{"compound": "TaCoSi", "space_group": "P-62m", "method": "r²SCAN+rVV10", "site magnetic moment (max.) [Bohr magnetons]": 0.60, "saturation magnetization [T]": 0.18, "magnitude of the spin polarisation P at the Fermi energy [%]": 24, "energetic preference for ferromagnetism over the lowest-lying alternative ordering [meV per magnetic atom]": 3}
{"compound": "BiLaNb2O8", "space_group": "P2, no. 3", "method": "G₀W₀@r²SCAN (with r²SCAN's spin-orbit coupling added)", "calculated lowest direct G₀W₀ quasiparticle gap including SOC [eV]": 3.95, "calculated G₀W₀+SOC gap difference Eg(direct) − Eg(fundamental) [eV]": 0.10}
{"compound": "NaSnBi", "space_group": "P63mc", "method": "r²SCAN+rVV10", "formation energy from the elements [eV per atom]": -0.22}
{"compound": "Ca3P2", "space_group": "P-3m1, no. 164", "method": "r²SCAN", "low-frequency dielectric constant": 14.8}
{"compound": "BClTi", "space_group": "P-3m1, no. 164", "method": "GGA-PBEsol", "net magnetic moment μ [μB per atom]": 0.00}
{"compound": "GeIn2Se2Sn", "space_group": "R3m, no. 160", "method": "r²SCAN+rVV10", "volume [A^3/atom]": 29.4}
{"compound": "BrMoNbO5", "space_group": "Cm, no. 8", "method": "r²SCAN, static, by perturbation theory", "static Kurtz–Perry effective NLO coefficient dKP [pm/V]": 20.09, "max. static d_eff (all polarizations parallel) [pm/V]": 31.00}
{"compound": "PdAu2", "space_group": "I4/mmm", "method": "r²SCAN", "formation energy from the elements [eV per atom]": -0.08}
{"compound": "BrCl3Pb2", "space_group": "P21/m, no. 11", "method": "r²SCAN+rVV10", "remark": "without LO-TO splitting", "maximum zone-center phonon frequency (no LO-TO splitting) [cm^-1]": 215}
{"compound": "BiS4Ta2", "space_group": "R-3m, no. 166", "method": "GGA-PBEsol", "logarithmically averaged phonon energy ħω_log [meV]": 11.4, "London penetration depth λL in the clean limit [nm]": 62, "ξ0 (clean limit) [nm]": 152, "spread of SC gap Δ(k) over the FS [%]": 143, "product λ⟨ω²⟩ of EPC constant and mean square phonon frequency [meV²]": 242}
{"compound": "Nb4SnSiC2", "space_group": "P-6m2", "method": "r²SCAN", "net magnetic moment μ [μB per atom]": 0.00}
{"compound": "Ba4Bi2O", "space_group": "I4mm, no. 107", "method": "r²SCAN+rVV10", "volume [A^3/atom]": 37.1}
{"compound": "O13Se6Zn3", "space_group": "C2/c, no. 15", "method": "r²SCAN", "volume [A^3/atom]": 14.8}
{"compound": "NbTeCl3", "space_group": "C2", "method": "r²SCAN+rVV10", "formation energy from the elements [eV per atom]": -1.18}
{"compound": "GeBr2", "space_group": "P-3m1", "method": "r²SCAN+rVV10", "theoretical density [g/cm3]": 4.43, "signed distance to the hull of all other phases (positive above) [meV atom⁻¹]": 15, "E_coh per atom [eV per atom]": 2.89}
{"compound": "Ru2BH", "space_group": "P3m1", "method": "a learned potential, on a structure that the potential relaxed and DFT didn't", "MLIP-relaxed volume (no DFT relaxation) [A^3/atom]": 8.87, "formation energy from a machine-learning potential on its own relaxed structure without DFT relaxation [eV per atom]": -0.089, "energy relative to competing phases from a machine-learning potential, on a geometry optimized with the potential but not with DFT [meV atom⁻¹]": 83}